Crystal  Space group  Case  Theory  Result
AgAuCl6Fr2  I4/mmm, tetragonal  -  r²SCAN  cell length a 7.352 Å; c 11.30 Å
Au4YZn3  R-3m, rhombohedral  -  r²SCAN  cell length a 4.409 Å; c 25.63 Å
In3GaAl2N6  R3  B substituting for Ga, 1 in 4  r²SCAN  cell length a 5.715 Å; c 16.32 Å; mean dopant-site bond length (CN = 4) 1.726 Å; relative change in volume per atom -2.035 %
InNi5Te  P4/mmm, tetragonal  iodine at the tellurium position, substitution level 1/4  r²SCAN  cell length a 3.720 Å; c 7.101 Å; mean dopant-site bond length (CN = 8) 2.557 Å; relative change in volume per atom 0.528 %
Sb2Se2Te  R-3m, rhombohedral  arsenic at the antimony position, substitution level 1/14  r2SCAN+rVV10  cell length a 4.114 Å; c 29.78 Å; mean dopant-site bond length (CN = 6) 2.906 Å; relative change in volume per atom -0.077 %
GaMg  Cmcm, orthorhombic  -  r²SCAN  cell length a 3.971 Å; cell length b 9.684 Å; c 4.085 Å; density 3.976 g cm⁻³; mean NN distance 2.629 Å; minimum atomic pair distance r_min 2.534 Å
GaO2PS2  P1, triclinic  -  HSE06  cell length a 5.155 Å; cell length b 5.401 Å; c 5.462 Å
Zr4AuAs  P4/mcc  Nb substituting for Zr, 1 in 16  r²SCAN  cell length a 6.641 Å; c 5.523 Å; mean dopant-site bond length (CN = 5) 2.835 Å; relative change in volume per atom -0.989 %
Zr2PdNiCu2In2  P-4m2  Ag substituting for Ni, 1 in 4  PBEsol  cell length a 4.519 Å; c 6.409 Å; mean dopant-site bond length (CN = 8) 2.829 Å; relative change in volume per atom 1.482 %
Cd2HgSSe2  P3m1, trigonal  -  r²SCAN  cell length a 4.288 Å; c 10.51 Å
AgHfZr  I4mm, tetragonal  sodium at the zirconium position, substitution level 1/9  r²SCAN  cell length a 3.210 Å; c 12.16 Å; mean dopant-site bond length (CN = 12) 3.160 Å; relative change in volume per atom -0.004 %
CsI2K2ORb  I4mm, tetragonal  -  r²SCAN  cell length a 5.428 Å; c 18.48 Å